compound & space group & system & method & remark & result \\
\hline
YScN2 & C2 & neutral Sc vacancy (site 3 of 3), 36-atom cell & PBEsol+SOC & doubtful: the moment doesn't fit the electron count, so bands are partly filled on this k-mesh & net magnetic moment of the simulation cell (spin only) 1.592 Bohr magnetons; largest on-site spin moment 0.187 Bohr magnetons; maximum absolute site-resolved orbital moment m_orb 0.002 Bohr magnetons \\
NbFe & No. 221 & - & DFT-PBEsol & - & net magnetization 0.48 μB per atom \\